monoclinic ordered Cs<sub>1.5</sub>K<sub>0.5</sub>AgSb (space group Pm), Au<sub>Ag</sub>, substituted fraction x = 1/8 by r2SCAN → lattice constant a 6.743 Å, lattice constant b 6.709 Å, lattice constant c 7.500 Å, mean distance from the doped site to its 2 nearest neighbours 2.665 Å, change in volume per atom -0.105 %
UFe2P2 (space group No. 129), manganese dopant on an iron site (4-fold site), x_Mn = 12.5% by PBEsol → lattice constant a 3.878 Å, lattice constant c 8.758 Å, mean distance from the doped site to its 4 nearest neighbours 2.261 Å, change in volume per atom 0.210 %
rhombohedral Co<sub>3</sub>PdNi<sub>4</sub> (space group R3m) by r2SCAN → lattice constant a 2.523 Å, lattice constant c 49.05 Å
tetragonal CaCoMnGe<sub>2</sub> (space group I-4m2), Si<sub>Ge</sub>, substituted fraction x = 1/10 by PBEsol → lattice constant a 3.922 Å, lattice constant c 10.45 Å, mean distance from the doped site to its 5 nearest neighbours 2.353 Å, change in volume per atom -0.702 %
rhombohedral Hf<sub>2</sub>Ta<sub>2</sub>V<sub>3</sub>C<sub>7</sub> (space group R-3m) by r2SCAN → lattice constant a 3.117 Å, lattice constant c 52.73 Å
monoclinic Y<sub>5</sub>Pt<sub>4</sub> (space group C2/m) by r2SCAN → lattice constant a 10.46 Å, lattice constant b 3.771 Å, lattice constant c 11.39 Å, density 9.377 g/cm³, mean distance to the nearest neighbour 2.881 Å, β of the conventional cell 105.1 °
cubic gadolinium titanate (space group Fd-3m), Hf<sub>Ti</sub>, substituted fraction x = 1/8 by PBEsol → lattice constant a 10.18 Å, mean distance from the doped site to its 6 nearest neighbours 2.063 Å, change in volume per atom 1.738 %
monoclinic RuRh<sub>2</sub>Co<sub>2</sub>Al<sub>5</sub> (space group Cm), Cd<sub>Al</sub> (next to 6 Al, 3 Co, 4 Rh and 1 Ru), substituted fraction x = 1/15 by r2SCAN → lattice constant a 12.47 Å, lattice constant b 4.150 Å, lattice constant c 5.098 Å, mean distance from the doped site to its 14 nearest neighbours 2.761 Å, change in volume per atom 1.806 %
alpha-Sr2VO4 (space group I4/mmm), Nb substituting for V, 1 in 5 by r2SCAN → lattice constant a 3.848 Å, lattice constant c 12.71 Å, mean distance from the doped site to its 6 nearest neighbours 1.974 Å, change in volume per atom 2.899 %
Zr2Si (space group I4/mcm), Y substituting for Zr, 6.25% Y by r2SCAN → lattice constant a 6.665 Å, lattice constant c 5.319 Å, mean distance from the doped site to its 15 nearest neighbours 3.262 Å, change in volume per atom 1.498 %
orthorhombic ordered AgGe<sub>0.5</sub>Si<sub>0.5</sub>Te<sub>2</sub> (space group Fmm2), Ga<sub>Ge</sub>, substituted fraction x = 1/4 by r2SCAN → lattice constant a 8.327 Å, lattice constant b 9.768 Å, lattice constant c 12.08 Å, mean distance from the doped site to its 4 nearest neighbours 2.794 Å, change in volume per atom -0.223 %
Sc<sub>3</sub>Ir<sub>2</sub>Ga<sub>4</sub>, film, in (001) orientation,, film thickness ~14 Å, plane indexed on the ordered lattice by PBEsol → lattice constant a 4.389 Å, lattice constant b 9.816 Å, mean distance to the nearest neighbour 2.610 Å, height between the outermost atoms 12.35 Å